Simulation summary

formula  space group  case  functional  remark  result  lab value
Mg$_2$LaCd$_3$  Amm2, no. 38  -  GGA-PBEsol  doubtful: the cell and its end members may not have kept one structure  mixing energy relative to MgLa$_2$ and MgCd$_2$ in the I4/mmm structure -103.1 meV per atom  -
TiRh$_3$In$_2$  Cmmm, no. 65  -  BLYP  doubtful: it includes the strain energy of another functional's geometry  enthalpy of formation -0.48 eV per atom  -
3R-YCuO$_2$  -  -  DD-r²SCANH  -  computed largest eigenvalue gap in the neighborhood of the Fermi level 4.572 eV; computed energy gap between occupied and unoccupied states 4.572 eV  YCuO2 (phase not stated): optical gap = 3.5 eV
lanthanum orthoantimonate (LaSbO$_4$)  I4$_1$/a, no. 88  (001) surface plane, 5.8 Å thick film  r²SCAN  -  surface energy γ 0.88 J m⁻²  -
SrYAgSe$_3$  P2$_1$/m, no. 11  -  SevenNet-l3i5 (machine-learned potential)  without LO-TO splitting  highest phonon wavenumber at q = 0 (without LO–TO splitting) 189 cm^-1  -
Rh$_2$ZnSn$_4$  R$\bar{3}$m, no. 166  (10$\bar{1}$1) surface plane, 11.1 Å thick film  r²SCAN+D3(BJ)-ATM  doubtful  electronic DOS in a window of about ±0.2 eV centered on the Fermi energy 0.507 states/eV per atom  -
Co3CuAl2  P3m1  (11-20) surface, 6.5 Å film  GGA-PBEsol  -  mean nearest-neighbour distance 2.373 Å; extent of the slab's atomic coordinates along the surface normal 5.704 Å; smallest interatomic separation 2.293 Å  -
dimagnesium silicate (Mg$_2$SiO$_4$)  Fddd, no. 70  Al-on-Si substitution, 1 out of 4  GGA-PBEsol  -  computed largest eigenvalue gap in the neighborhood of the Fermi level 3.857 eV; computed energy gap between occupied and unoccupied states 0.000 eV  undoped Mg2SiO4 (forsterite, Pnma): optical gap = 7.5 eV (single crystal, onset of absorption, possibly excitonic, band gap may be higher, optical transmission)
NiPt7Al4  Pm  -  EAM (force field)  doubtful: it relaxed to a cell whose proportions differ from the given one's by over 8%  G$_{Hill}$ 59.85 GPa; E$_{VRH}$ 164.4 GPa; frequency of the highest optical mode at Γ in the computed cell 303.2 cm^-1; mixing energy relative to Ni$_2$Al and Pt$_2$Al in the Pnma structure -26.06 meV per atom; ν$_H$ 0.373; aggregate compressional wave velocity V$_P$ 4.530 km s⁻¹  -
Mo$_3$C$_2$Si  P6$_3$/mmc, no. 194  Nb-on-Mo substitution (6-fold site), 1 out of 24  GGA-PBEsol  -  energy of substitution -1.56 eV  -
Sc$_6$GeTe$_5$  C2/m, no. 12  (100) surface plane, 10.0 Å thick film  r²SCAN  -  surface energy γ 0.91 J m⁻²  -
Mo$_2$CSi  P$\bar{6}$m2, no. 187  (11$\bar{2}$0) surface plane, 8.9 Å thick film  HSE  -  work function 4.24 eV  -